Computed values

compound & space group & theory & G [GPa] & Young's modulus [GPa] \\
\hline
Hf8N5 & No. 115 & r2SCAN & 92 & 242 \\